{"compound": "Pb3Si5", "space_group": "Pmm2", "system": "+2% biaxial strain in the (001) plane", "method": "DFT (r2SCAN)", "remark": "doubtful", "energy difference ΔE with respect to the unstrained lattice [meV atom⁻¹]": 5.366}
{"compound": "Al2AsP", "space_group": "P-4m2, no. 115", "system": "[110] axis strained uniaxially by -1.5%", "method": "GFN1-xTB (tight binding)", "energy difference ΔE with respect to the unstrained lattice [meV atom⁻¹]": 0.868, "uniaxial stress (tension positive) [GPa]": -0.844}
{"compound": "indium(II) sulfide (InS)", "system": "free-standing 2D crystal, uniaxially strained by +1.5% along a shortest lattice vector", "method": "DFT (PBEsol)", "energy difference ΔE with respect to the unstrained lattice [meV atom⁻¹]": 1.186, "uniaxial stress (tension positive) [N/m]": 0.822}
{"compound": "cubic trilithium bismuthide", "system": "[111] axis strained uniaxially by -0.75%", "method": "PET-OMat-S (machine-learned potential)", "energy difference ΔE with respect to the unstrained lattice [meV atom⁻¹]": 0.255, "uniaxial stress (tension positive) [GPa]": -0.591}
{"compound": "Sr2HfTiO6", "space_group": "Amm2, no. 38", "system": "shear strain of +3% between the [001] and [100] directions", "method": "DFT (PBE)", "energy difference ΔE with respect to the unstrained lattice [meV atom⁻¹]": 2.944, "τ_shear [GPa]": 2.349}
{"compound": "Ga3V3N8", "space_group": "P-6, no. 174", "system": "[0001] axis strained uniaxially by +1.5%", "method": "MACE-MPA-0 (machine-learned potential)", "energy difference ΔE with respect to the unstrained lattice [meV atom⁻¹]": 1.627, "uniaxial stress (tension positive) [GPa]": 2.614}
{"compound": "TiSi2O6", "space_group": "C2", "system": "-3% biaxial strain in the (001) plane, other dimensions held", "method": "rigid-ion Morse (force field)", "energy difference ΔE with respect to the unstrained lattice [meV atom⁻¹]": 5.851, "average of the two in-plane principal stresses (tension taken as positive) [GPa]": -2.318}
{"compound": "MgZn3O4", "space_group": "P3m1, no. 156", "system": "[0001] axis strained uniaxially by -1%", "method": "rigid-ion Morse (force field)", "energy difference ΔE with respect to the unstrained lattice [meV atom⁻¹]": 0.284, "uniaxial stress (tension positive) [GPa]": -0.746}
{"compound": "Li2LuCl5", "space_group": "I4/m, no. 87", "system": "[110] axis strained uniaxially by -2.25%", "method": "WC", "energy difference ΔE with respect to the unstrained lattice [meV atom⁻¹]": 0.910, "uniaxial stress (tension positive) [GPa]": -0.581}
{"compound": "MgAl3", "space_group": "Cmmm, no. 65", "system": "(001) biaxial strain, ε = +1.5%", "method": "DFT (PBEsol)", "remark": "doubtful", "energy difference ΔE with respect to the unstrained lattice [meV atom⁻¹]": 2.171}
{"compound": "In3AlGa2N6", "space_group": "P31m", "system": "+3% uniaxial strain along [0001]", "method": "MACE-MPA-0 (machine-learned potential)", "energy difference ΔE with respect to the unstrained lattice [meV atom⁻¹]": 9.950, "uniaxial stress (tension positive) [GPa]": 7.821}
{"compound": "Ga3AlAs4", "space_group": "Cm, no. 8", "system": "[001] axis strained uniaxially by +3%", "method": "GFN1-xTB (tight binding)", "energy difference ΔE with respect to the unstrained lattice [meV atom⁻¹]": 4.168, "uniaxial stress (tension positive) [GPa]": 1.955}
{"compound": "Ge2As2Te5", "space_group": "P-3m1, no. 164", "system": "biaxially strained by +2.4% in the (0001) plane, cell otherwise fixed", "method": "DFT (LDA)", "energy difference ΔE with respect to the unstrained lattice [meV atom⁻¹]": 11.82, "average of the two in-plane principal stresses (tension taken as positive) [GPa]": 2.962}
{"compound": "FeTaSe4", "system": "free-standing 2D crystal, uniaxially strained by +2.4% along a shortest lattice vector", "method": "PET-MAD-S 1.6 (machine-learned potential)", "energy difference ΔE with respect to the unstrained lattice [meV atom⁻¹]": 3.794, "uniaxial stress (tension positive) [N/m]": 1.606}
{"compound": "TaNbCo6", "space_group": "P4/mmm, no. 123", "system": "biaxially strained by +1.6% in the (001) plane, cell otherwise fixed", "method": "DFT (PBEsol)", "remark": "doubtful", "energy difference ΔE with respect to the unstrained lattice [meV atom⁻¹]": 10.54}
{"compound": "MoSeTe", "space_group": "P-6m2, no. 187", "system": "shear strain of +4.5% between the [11-20] and [0001] directions", "method": "optB88-vdW", "energy difference ΔE with respect to the unstrained lattice [meV atom⁻¹]": 1.839, "τ_shear [GPa]": 0.506}
{"compound": "MgCdSn2O6", "space_group": "R3, no. 146", "system": "(0001) biaxial strain, ε = -2%", "method": "SevenNet-l3i5 (machine-learned potential)", "energy difference ΔE with respect to the unstrained lattice [meV atom⁻¹]": 9.811, "average of the two in-plane principal stresses (tension taken as positive) [GPa]": -6.359}
{"compound": "In3PAs2", "space_group": "P3m1, no. 156", "system": "(0001) biaxial strain, ε = +3%", "method": "SevenNet-l3i5 (machine-learned potential)", "energy difference ΔE with respect to the unstrained lattice [meV atom⁻¹]": 15.41, "average of the two in-plane principal stresses (tension taken as positive) [GPa]": 2.778}
{"compound": "B4P2AsSb", "space_group": "Pmm2, no. 25", "system": "[001] axis strained uniaxially by +2%", "method": "GFN1-xTB (tight binding)", "energy difference ΔE with respect to the unstrained lattice [meV atom⁻¹]": 3.673, "uniaxial stress (tension positive) [GPa]": 4.467}
{"compound": "NiCrO4", "space_group": "Cmcm", "system": "-0.8% biaxial strain in the (001) plane", "method": "MACE-MPA-0 (machine-learned potential)", "energy difference ΔE with respect to the unstrained lattice [meV atom⁻¹]": 0.777, "average of the two in-plane principal stresses (tension taken as positive) [GPa]": -1.264}
{"compound": "10H-carborundum", "space_group": "P3m1, no. 156", "system": "[0001] axis strained uniaxially by -3.6%", "method": "DFT (PBEsol)", "energy difference ΔE with respect to the unstrained lattice [meV atom⁻¹]": 24.07, "uniaxial stress (tension positive) [GPa]": -20.10}
{"compound": "beta-trisilicon tetranitride", "system": "(0001) biaxial strain, ε = +1.6%", "method": "PBE+D3", "energy difference ΔE with respect to the unstrained lattice [meV atom⁻¹]": 9.035, "average of the two in-plane principal stresses (tension taken as positive) [GPa]": 8.414}
{"compound": "CoPdNiSi6", "space_group": "Imm2, no. 44", "system": "[010] axis strained uniaxially by +1.6%", "method": "MACE-MPA-0 (machine-learned potential)", "energy difference ΔE with respect to the unstrained lattice [meV atom⁻¹]": 0.885, "uniaxial stress (tension positive) [GPa]": 1.265}
{"compound": "KAgTe", "space_group": "P4/nmm, no. 129", "system": "+1.5% axial strain along [100] at fixed cross-section", "method": "PET-MAD-S 1.6+D3(BJ) (machine-learned potential)", "energy difference ΔE with respect to the unstrained lattice [meV atom⁻¹]": 1.022, "uniaxial stress (tension positive) [GPa]": 0.748}